Calculated properties

single Pd atom adsorbed at a close-packed step of Rh(100) | transition-state theory on RPBE with PBEsol's prefactor (remark: the same calculation in r2SCAN+rVV10 missed its lab check on barriers) | single-path hop rate of a step-attached adatom along the step foot at 25 °C: 160000 s⁻¹ | single-path hop rate of a step-attached adatom along the step foot at 100 °C: 4.9e+06 s⁻¹ | single-path hop rate of a step-attached adatom along the step foot at 250 °C: 2.4e+08 s⁻¹ | single-path hop rate of a step-attached adatom along the step foot at 400 °C: 2.1e+09 s⁻¹